{"compound": "BaPd2S4", "space_group": "P21/m", "method": "r2SCAN", "rigidity modulus [GPa]": 12, "E-modulus [GPa]": 33}
{"compound": "ScNiZn", "space_group": "Pnma", "method": "r2SCAN+rVV10", "rigidity modulus [GPa]": 35, "E-modulus [GPa]": 95}
{"compound": "GdCo4B", "space_group": "P6/mmm", "method": "r2SCAN", "rigidity modulus [GPa]": 74, "E-modulus [GPa]": 192}
{"compound": "Rb2K2OBr2", "space_group": "I4/mmm", "method": "r2SCAN+rVV10", "rigidity modulus [GPa]": 8, "E-modulus [GPa]": 22}
{"compound": "Co6H", "space_group": "P-3m1", "method": "r2SCAN", "rigidity modulus [GPa]": 106, "E-modulus [GPa]": 271}
{"compound": "NbGeSb", "space_group": "P4/nmm", "method": "r2SCAN+rVV10", "rigidity modulus [GPa]": 95, "E-modulus [GPa]": 232}
{"compound": "TiTa8", "space_group": "I4/mmm", "method": "PBEsol", "rigidity modulus [GPa]": 60, "E-modulus [GPa]": 164}
{"compound": "hexagonal InGaO3", "space_group": "P63/mmc", "method": "r2SCAN+rVV10", "rigidity modulus [GPa]": 83, "E-modulus [GPa]": 219}
{"compound": "HgCdTeSe", "space_group": "R3m", "method": "r2SCAN+rVV10", "rigidity modulus [GPa]": 13, "E-modulus [GPa]": 37}
{"compound": "Hf4TlN2", "space_group": "Cmcm", "method": "r2SCAN", "rigidity modulus [GPa]": 91, "E-modulus [GPa]": 235}
{"compound": "Cs2SiSe4", "space_group": "C2/m", "method": "r2SCAN", "rigidity modulus [GPa]": 7, "E-modulus [GPa]": 18}
{"compound": "AgSc5S8", "space_group": "F-43m", "method": "r2SCAN", "rigidity modulus [GPa]": 23, "E-modulus [GPa]": 64}
{"compound": "LiCoGa5", "space_group": "P4/mbm", "method": "r2SCAN", "rigidity modulus [GPa]": 50, "E-modulus [GPa]": 126}
{"compound": "Y7HfSi8O28", "space_group": "P1", "method": "r2SCAN", "rigidity modulus [GPa]": 65, "E-modulus [GPa]": 170}
{"compound": "Zr5As2Te4", "space_group": "C2/m", "method": "r2SCAN", "rigidity modulus [GPa]": 41, "E-modulus [GPa]": 105}
{"compound": "GdMg2Ir", "space_group": "Cmcm", "method": "r2SCAN+rVV10", "rigidity modulus [GPa]": 35, "E-modulus [GPa]": 90}